DFT-PBEsol run on Mg17Ta8N24 (C2/m) finished: computed E_gap = 0.0 eV